Computed values

According to DFT-r2SCAN, near-interface V_O, a-Al2O3 on bixbyite In2O3(001) (0.0 Å from interface 1, on the bixbyite In2O3 side) (remark: one site in one model; shallow levels aren't counted) has a stable charge state with the Fermi level at the valence band maximum of bixbyite In2O3 of 2 e and a q_stable (E_F = E_CBM of bixbyite In2O3) of 0.00 e.